Calculated properties

Within r2SCAN+rVV10//rev-vdW-DF2, the reaction AlH3Cl* + Cu* → AlH2Cl* + CuH* on Cu(111) (remark: this method puts whole depositions too far uphill) is found to have a ΔE of reaction with adsorbates at infinite separation of 0.10 eV.
Within transition-state theory on rev-vdW-DF2//r2SCAN+rVV10, the reaction Mo(cht)(CO)3 → C10H7MoO3* + H* (by C-H scission, on the surface's metal atoms; Mo(cht)(CO)3 = tricarbonyl(cycloheptatriene)molybdenum) at a full inhibitor layer of butylphosphonic acid (bound by BuPO3H2 → PC4H10O3* + ½ H2; 5.6 per nm²) on TiN (100), bare (1.78 nm² cell, gas at 10 Pa) (remark: not checked against measurements; a surface atom is drawn up, over an unknown barrier; from a constrained structure, not a true saddle; its electronic state is in doubt; the final products' energy is unknown; with estimated vibrations) is found to have a log10(net TOF / s⁻¹) at 150 °C, without competing reactions of -118.6, a log10(net TOF / s⁻¹) at 250 °C, without competing reactions of -96.6 and a log10(net TOF / s⁻¹) at 350 °C, without competing reactions of -81.6.
Within r2SCAN+rVV10+SOC, Ti adatom (on Se face) on free-standing Janus 2H-WSSe monolayer (remark: the same atoms are lower as another defect; such values missed their lab check) is found to have a (+/0) CTL above the VBM of 0.72 eV, a donor ionization energy (+/0) of 0.86 eV, a defect level ε(+1/0) with respect to the vacuum level of -4.71 eV, an acceptor ionization energy (0/-) of 1.83 eV, a (0/-) CTL below the CBM of -0.25 eV and a defect level ε(0/-1) with respect to the vacuum level of -3.59 eV.
Within binary-encounter-Bethe (BEB) theory on Hartree-Fock orbitals with an ωB97M-V threshold, gaseous MoI3 (name: molybdenum triiodide) (remark: not checked against measurements; its ionization threshold is unsure; Hartree-Fock's electronic state may differ from DFT's) is found to have an electron-impact TICS at 70 eV of 19.6 Å², an electron-impact TICS at 100 eV of 18.0 Å², an electron-impact TICS at 200 eV of 13.3 Å², an electron-impact TICS at 500 eV of 7.40 Å² and an electron-impact TICS at 1000 eV of 4.39 Å².
Within HSE06+rVV10 on r2SCAN+rVV10 geometries, single Co atom on freestanding pristine graphene (remark: the same calculation in r2SCAN+rVV10 missed its lab check) is found to have an E_sheet + E_free atom − E_sheet+atom at the most stable site of 0.27 eV and a transition-state energy for penetration relative to the free atom of 8.65 eV.
GeCl4 adsorbed on unpassivated, adsorbate-free p(2x2) Si0.5Ge0.5(100) with buckled surface dimers (1.22 nm² cell, gas at 10 Pa) was studied in transition-state theory on rev-vdW-DF2//r2SCAN+rVV10 (remark: not checked against measurements; one random arrangement of the alloy), where its log10 of the fractional coverage of physisorbed or chemisorbed intact molecules in equilibrium with the gas at 250 °C, not counting reactions equals -8.3.
Within r2SCAN+rVV10//rev-vdW-DF2, the reaction CH3CHC(O)CHCCHC* → CH2CHC(O)CHCCHC* + H* on Ru(0001) (remark: the same calculation in rev-vdW-DF2 missed its lab check) is found to have an activation energy (Ea) relative to the adsorbed reactant state of 0.30 eV.
A vacancy on the O sublattice neighboring an Al substitutional on Zr in baddeleyite (ZrO2) (in its lowest form at each charge) was studied in HSE06 (remark: not checked against measurements), where its algebraically smallest eigenvalue of Pij, the elastic dipole tensor, in the +1 charge state with EF at the valence-band edge (positive if the crystal expands) equals -12.8 eV, its intermediate principal value of the elastic dipole tensor (positive = expansive) for charge state +1, Fermi level at the VBM equals -5.8 eV and its largest elastic dipole eigenvalue at charge +1, Fermi energy at the valence-band maximum (positive if the lattice expands) equals 1.4 eV.
The reaction Ru(PhEt)(Et-chd) → Ru(PhEt)* + Et-chd (Ru(PhEt)(Et-chd) = (1-ethyl-1,4-cyclohexadiene)(ethylbenzene)ruthenium) at a full inhibitor layer of (dimethylamino)trimethylsilane (bound by SiMe3(NMe2) + H* → SiC3H9* + C2H7N; 2.8 per nm²) on amorphous SiO2 with 4.1 OH per nm² (1.45 nm² cell) was studied in optB88-vdW//r2SCAN+rVV10 (remark: not checked against measurements; one patch of a glass that a learned potential made; other bonds change too; the slab has a lower form), where its reaction energy between isolated reactants and isolated products equals 1.45 eV.
Within B3LYP-D4/C-PCM, the intermediate in the aqueous cleavage of the P-O bond of PO(OH)2-OSi(OH)3 (a cluster model of phosphosilicate glass) by F⁻ (3 further explicit waters, etchant at 1 mol/L, associative path; at this point: adduct) is found to have a P–O_LG distance (LG: leaving group) of 1.702 Å, a phosphorus–fluorine distance in the new bond of 1.784 Å and a new bond–leaving group bond angle of 170 degrees.
solid Cu(C7H11N2)2 (C7H11N2 has SMILES CC([NH-])=CC1=NCCC1) (molecular crystal, space group P-1, 2 formula units per primitive cell) was studied in PBE0-D4//rev-vdW-DF2 (remark: the same calculation in rev-vdW-DF2 missed its lab check on differences between like compounds), where its sublimation energy at 0 K without ZPE equals 130.4 kJ/mol, its heat of sublimation at 298 K equals 124.1 kJ/mol and its van der Waals (D4) contribution to the static-lattice sublimation energy equals 143.8 kJ/mol.
A P substitutional on O in MgO (charge +1, spin 1, about D3d symmetry, nucleus: O with 6 Mg at 2.08 to 2.10 Å, 5.95 Å from the atom with the most spin, mean of 6 alike) was studied in r2SCAN on HSE06 geometries (remark: in a test radical the isotropic part was over 25% off the all-electron value), where its Fermi contact hyperfine coupling a_iso of ¹⁷O equals -0.59 MHz and its ¹⁷O axial hyperfine parameter b with A∥ = a + 2b equals -0.38 MHz.
Within r2SCAN+rVV10, a bilayer of GaSe-type In2SSe (Se-In-In-S from the bottom) on InSe midway between AbbA BaaB and AbbA CbbC stacking (sites lettered from the bottom, anions in capitals, strained to a common lattice) (remark: not checked against measurements) is found to have an energy relative to AbbA BaaB stacking of 18.04 meV per unit cell, a distance from the top atomic plane of the lower layer to the bottom atomic plane of the upper layer of 3.276 Å and an electrostatic potential of the top vacuum region relative to the bottom one of -175.0 mV.
Gd-doped tetragonal (P42/nmc) Hf0.5Zr0.5O2 with Gd on 6.25% of cation sites and compensating vacancies on 1.56% of O sites (clamped to the polar phase's (111) plane at -3% biaxial strain, in its own lowest orientation, one quasi-random Hf15Zr15Gd2O63 cell) was studied in r2SCAN+rVV10 (remark: not checked against measurements; the tetragonal cell is distorted, and is tetragonal only on average), where its mean optical dielectric constant equals 4.79.
the gas-phase reaction ZnH(OMe) → Zn + MeOH was studied in PBE0-D3(BJ) (remark: not checked against measurements), where its one-step activation enthalpy at 298 K equals 248.9 kJ/mol and its single-step entropy of the transition state relative to the reactants at 298 K and 1 bar equals 15 J/(mol K).
Within detailed balance with unit sticking on RPBE//rev-vdW-DF2, the 1,3-c-C6H8 adsorbate on Mo(110) (chd: 1,3-cyclohexadiene) (remark: the same calculation in rev-vdW-DF2 missed its lab check on binding energies) is found to have a log10 k_des (s⁻¹) at 200 °C of 7.0, a log10 k_des (s⁻¹) at 300 °C of 8.9 and a log10 k_des (s⁻¹) at 400 °C of 10.2.